Calculated properties

r2SCAN+rVV10 predicts that AgZn2GaSe4 [I-42m] has a compression modulus of 65 GPa.
HSE06 hybrid DFT predicts that LiCdZn₇GaSe₈S₂ [#10] has a calculated minimum vertical gap between the valence and conduction bands of 1.97 eV.
r2SCAN+U gives trirutile-type nickel tantalate a lowest zone-center optical phonon frequency of 28 cm^-1.
r2SCAN meta-GGA predicts that Ni3CuO [Pm-3m] has a ΔEf of -0.2 eV/atom.
r2SCAN+rVV10 predicts that Sr₄Mg₃NiO₄ (strontium magnesium nickel oxide) [#115] has a mean atomic volume of 18 A^3/atom.
r2SCAN+rVV10 predicts that the (010) surface of PdAs₂ (palladium diarsenide) [#58] has an E_vac − EF of 5.1 eV.
revTPSS gives La₃CoSi₅ (lanthanum cobalt silicide) [#155] a calculated energy gap of 0.0 eV.
HSE06 hybrid DFT gives BiSb₂O₆ [#15] a calculated energy gap of 3.7 eV.